SevenNet-0+D3(BJ) (machine-learned potential) run on AlH3 [Pnnm], (010) surface, 11.0 Å film finished: surface energy = 0.56 J/m^2
PET-OMAD-S (machine-learned potential) run on (001) monoclinic hafnium(IV) oxide surface [P2₁/c, monoclinic], thickness t = 5.2 Å finished: surface energy = 1.39 J/m^2
DFT-PBE run on α-SnS [Pnma], (010) surface, 4.0 Å film finished: surface energy = 0.23 J/m^2
DFT (LDA) run on (010) InGaAlP₃ surface [Cm, monoclinic], thickness t = 3.9 Å (remark: doubtful: it includes the strain energy of another functional's geometry) finished: surface energy = 0.77 J/m^2
DFT (r2SCAN) run on (010) β-ruthenium tetraphosphide surface [P1̄, triclinic], thickness t = 13.2 Å (remark: doubtful: it includes the strain energy of another functional's geometry) finished: surface energy = 1.75 J/m^2
PET-OMAD-S (machine-learned potential) run on RhCuAl4 [I422], (100) surface, 12.0 Å film finished: surface energy = 1.67 J/m^2
rigid-ion Morse (force field) run on zircon (ZrSiO₄), (110) surface, thickness t = 4.6 Å finished: surface energy = 2.25 J/m^2
EAM (force field) run on (101̄0) L11 CoPt surface, thickness t = 5.4 Å finished: surface energy = 2.64 J/m^2
SevenNet-l3i5 (machine-learned potential) run on (010) In₃Al₂P₂As₃ surface [Cm, monoclinic], thickness t = 6.2 Å finished: surface energy = 0.61 J/m^2
DFT (r2SCAN) run on (101̄0) RhCo₂ surface [P3̄m1, trigonal], thickness t = 8.9 Å (remark: doubtful: it includes the strain energy of another functional's geometry) finished: surface energy = 2.05 J/m^2
WC run on Mo [Im-3m], (001) surface, 7.9 Å film (remark: doubtful: it includes the strain energy of another functional's geometry) finished: surface energy = 3.61 J/m^2; vs lab value: Mo (bcc, Im-3m): mean surface energy 2.2 J/m²
DFT-PBE run on beta-Ga2O3 [C2/m], (100) surface, 6.1 Å film finished: surface energy = 0.42 J/m^2
SCAN run on CdZn4Se5 [R3m], (11-20) surface, 6.1 Å film (remark: doubtful: it includes the strain energy of another functional's geometry) finished: surface energy = 0.42 J/m^2
revPBE+D3(BJ) run on AgSbTe2 [R-3m], (11-20) surface, 4.4 Å film finished: surface energy = 0.67 J/m^2
DFT-PBEsol run on CuSn4 [Ccce], (110) surface, 5.5 Å film finished: surface energy = 0.48 J/m^2
DFT (LDA) run on (110) LiSn surface [P2/m, monoclinic], thickness t = 10.8 Å (remark: doubtful: it includes the strain energy of another functional's geometry) finished: surface energy = 0.57 J/m^2